Computed values

When a surface Hf atom (bonded to 6 O, and to Cl of the adsorbate; 1.8 Å below the adsorbate-free surface's top heavy atom; one of 2 alike) beside intact adsorbed Si(nPr)Cl3 on hydroxylated monoclinic HfO₂(-111) surface (2.3 terminal OH/nm², 2.3 bridging OH/nm²) (adsorption density 0.76 nm⁻²) is calculated with r2SCAN ΔSCF on r2SCAN+rVV10 geometries (remark: its lab check passed, but had no case like this; at best metastable, as a reacted form is lower; less sure for a transition metal in a compound), the core-level Hf 4f7/2 binding-energy shift (relative to the substrate's own line) is 0.06 eV, the initial-state part of the Hf 4f7/2 shift (relative to the substrate's own line) is 0.05 eV and the final-state (screening) part of the Hf 4f7/2 shift (relative to the substrate's own line) is 0.01 eV.